Simulation summary

Co at the (11-23)[1-100] symmetric tilt grain boundary in hcp Ru, 1.21 solute atoms per nm² | RPBE (remark: the same calculation in r2SCAN missed its lab check) | segregation energy from its most stable site in bulk Ru (negative if bound) (most stable site) -0.25 eV